Calculated properties

According to G0W0@ωB97X-D3(BJ)//ωB97X-D3(BJ), gaseous GaCl2(OMe) (name: dichloro(methoxo)gallium) has a binding energy of occupied level 1 counted down from the HOMO, degenerate levels counted once of 11.2 eV. At the HSE06 hybrid DFT level, the H interstitial neighboring a C substitutional on O in cubic indium(III) oxide (net spin 1 μB at charge +2 and 0 μB at charge +1) (remark: it has rearranged away from the named sites; one charge is never the lowest (negative U); a lower electronic state was found; the host also self-traps holes; such values missed their lab check) shows a full width at half maximum of the emission band at 0 K for hole capture at charge +1 of 0.45 eV. At the DFT (PBEsol) level, polar orthorhombic (Pca21) HfO2 with Na on 6.25% of the cation sites and compensating vacancies on 4.69% of the O sites (stress-free, one quasi-random Hf30Na2O61 cell, single domain, axis 1 the long one and 3 along the polarization as counted from fluorite) (remark: not checked against measurements; functionals disagree widely) shows a piezoelectric stress coefficient e33 of -0.06 C/m2. At the G0W0@ωB97X-D3(BJ)//ωB97X-D3(BJ) level, gaseous isoprene (name: 2-methyl-1,3-butadiene) shows a binding energy of occupied level 1 counted down from the HOMO, degenerate levels counted once of 9.0 eV, a binding energy of occupied level 2 counted down from the HOMO, degenerate levels counted once of 11.2 eV, a binding energy of occupied level 3 counted down from the HOMO, degenerate levels counted once of 12.2 eV, a binding energy of occupied level 4 counted down from the HOMO, degenerate levels counted once of 13.3 eV, a binding energy of occupied level 5 counted down from the HOMO, degenerate levels counted once of 13.7 eV and a binding energy of occupied level 6 counted down from the HOMO, degenerate levels counted once of 14.1 eV. According to r2SCAN meta-GGA, interstitial Mo in amorphous Ru46W28N26 (relaxed from the largest voids, mean over sites) (remark: this method missed its lab check; a learned potential made the glass; other atoms move most in some hops; some hops don't start from their lowest state; an estimate, as the glass settled further at some sites; single hops understate the barrier to diffusion) has a saddle-point solution energy of the lowest-barrier hop vs. bulk Mo of 1.52 eV. At the r2SCAN on r2SCAN+rVV10 geometries level, a C atom (in C12H29N3Ta; bonded to 3 H and C; 1.6 Å above the adsorbate-free surface's top heavy atom; one of 2 alike) of reacted Ta(NtBu)(NEt2)3 (split into C12H29N3Ta (on Si) and C4H10N (on Si)) on adsorbate-free Si(100) with buckled Si-Si dimers in a p(2×2) arrangement (coverage 0.42 per nm²) (remark: other products may be lower) shows a ground-state QTAIM charge of C of -0.05 e, a final-state Bader charge of C, including the core-hole charge of -1.13 e and a ΔN_Bader of the adsorbate (core-hole state minus ground state, overestimates charge transfer) of 0.17. At the RPBE at r2SCAN's lattice level, a Ga substitutional on Si neighboring a B substitutional on Si in 4H-silicon carbide (4H polytype, charge 0, C1 symmetry) shows a shortest defect bond length d_B-C from a single-k-point calculation in the 96-site supercell of 1.658 Å. According to ωB97X-D3(BJ), gaseous RhH(C2H4)CpBr has a permanent electric dipole moment (μ) of 5.63 D. At the HSE06 hybrid DFT level, near-interfacial V_O in an amorphous La2O3/HfO2 bilayer, both layers amorphous (2.3 Å into the amorphous La2O3 from interface 1, total charge +1, reaction: H in the O vacancy → the vacancy + H on a nearby anion) (remark: one path at one site in one model; may include a change elsewhere in the stack; not checked against measurements) shows a forward reaction barrier of 2.01 eV, an energy of the transition state relative to the final state of 0.26 eV and an energy change of the reaction (products minus reactants) of 1.75 eV. At the r2SCAN+rVV10 level, the etch step (*Ge)(*Si)(*SiH)GeF + HF(g) + H2O(g) → (*Si)(*SiH)GeF2 + *GeH + H2O(g) (HF breaking the Ge-Ge back bond, with H2O as the proton's relay) on (2×1) Si0.5Ge0.5(100) with one hydrogen atom chemisorbed on each atom of the surface dimers (at the Ge that starts bonded to F at 1.77, Si at 2.40, Si at 2.47 and Ge at 2.44 Å, whose 2.44 Å bond breaks, 1.22 nm² cell) (remark: one random arrangement of the alloy) shows an outward surface dipole change per cell from before to after the step, with any gas-phase product removed of -0.16 e Å. According to r2SCAN meta-GGA, an O atom (bonded to 2 In, 1 Ga and 1 Zn; to 2 In and 1 Ga without the defect; 2.47 Å from the defect) at interstitial H (charge -1; as a hydroxyl; nearest metals Ga at 2.4 Å, Zn at 2.4 Å, In at 2.5 Å, In at 2.8 Å and Ga at 3.3 Å) in amorphous InGaZnO4 cooled from the melt at 3 K/ps (remark: not checked against measurements; a learned potential made the glass; it may ionize in a larger cell; metals trap two of the electrons, and in HSE06 such forms are almost never as stable as charge +1; includes a lasting rearrangement of the glass; without the cell's charged background, about 0.2 eV higher per unit of positive charge; with the core hole its sign may differ) has an O 1s binding energy shift in the initial-state approximation, relative to the O mean in the pristine film of -0.17 eV and a change in the atom's initial-state O 1s binding energy on introducing the defect of 0.22 eV. At the harmonic transition-state theory on rev-vdW-DF2 level, the dissociation of adsorbed HfNF3 into adsorbed HfF3 and N on Hf/N-terminated HfN(100) (remark: this method missed its lab check on barriers; the saddle has no imaginary mode on a rigid slab) shows a log10 of the forward rate constant in s⁻¹ at 200 °C of -19.9, a log10 of the forward rate constant in s⁻¹ at 300 °C of -14.1, a log10 of the forward rate constant in s⁻¹ at 400 °C of -10.0 and a base-10 logarithm of the per-site reverse rate constant in s⁻¹ at 300 °C and unit coverages of 8.1. At the transition-state theory on r2SCAN+rVV10 with PBEsol's prefactor level, a single tantalum adatom at the B-type step edge, with its triangular microfacet, on platinum (111) (remark: this method missed its lab check on barriers; the adatom is metastable, as it's lower once it enters or rearranges the surface; the slab's magnetism may be an artefact) shows a hopping rate per path for step descent at 25 °C of 3.2e-08 s⁻¹, a hopping rate per path for step descent at 100 °C of 0.00033 s⁻¹, a hopping rate per path for step descent at 250 °C of 12 s⁻¹ and a hopping rate per path for step descent at 400 °C of 4100 s⁻¹. At the r2SCAN+rVV10 level, the reaction HCl(g) → HCl(surface, split or whole) on initially bare diamond(100), with symmetric dimers (2×1), after adsorbing 4.0 HCl per nm² (1.01 nm² cell) (remark: this method missed its lab check on metals; r2SCAN+rVV10's magnetism here may be an artefact) shows an avg. reaction energy, zero to current coverage of -3.47 eV and a mean differential reaction energy over the coverage step from 1.0 per nm² to this coverage of -3.48 eV. According to HSEsol, the H interstitial neighboring a Li substitutional on Be in α-beryllium oxide (in its lowest form at each charge) (remark: not checked against measurements) has a relaxation volume of the defect with charge +1, electron chemical potential at the VBM of 6.6 Å3, an Ω_rel for q = +1 with E_F at the conduction-band minimum of 14.5 Å3, a linear strain dependence of the formation energy under in-plane biaxial tension on (001), defect charge +1, Fermi level pinned at the valence band edge of -77 meV/%, a strain sensitivity of the defect formation energy under [100] uniaxial tensile stress, signed minimum over orientations (q = +1, Fermi level at VBM) of -32 meV/% and a strain coefficient of the formation energy (tension positive) for uniaxial loading along [100] with free lateral relaxation, most positive over orientations, charge +1, Fermi level at E_V of -27 meV/%. At the HSE06-D3(BJ)//r2SCAN+rVV10 level, the etch step (*N)2Si(OH)2 + H2O(g) → (*N)Si(OH)3 + *NH (H2O breaking the Si-N back bond; once the site has reacted with 1 H2O) on a-Si3N4 (NH2 areal density = 4.3 nm⁻², NH areal density = 4.3 nm⁻²) (at the Si that starts bonded to O at 1.65, O at 1.66, N at 1.74 and N at 1.74 Å, whose 1.74 Å bond breaks, 1.16 nm² cell) (remark: not checked against measurements; one patch of a glass that a learned potential made; one site of one small amorphous model; the surface is metastable, as it has a lower form) shows an adsorption energy E_ads before reaction (negative = exothermic) of -0.70 eV and an energy of reaction from isolated reactants to product at the most favorable site sampled of -1.38 eV.